At the rev-vdW-DF2 level, the reaction Zr(CH3NCH2)(N(CH3)2)* → Zr(N(CH3)2)* + CH3NCH2* on Si-terminated ZrSi2(021) (axes c < a < b) (remark: the saddle has no imaginary mode on a rigid slab) shows a Zr-N distance in the transition state (breaking bond) of 3.03 Å, a net Bader charge on the adsorbate in the transition state of -0.09 e and a zero-point correction to the forward barrier of -0.01 eV.